{"formula": "monoclinic sodium permanganate", "sg": "P21/c", "xc": "r2SCAN", "CBM effective mass [m_0]": 5.50}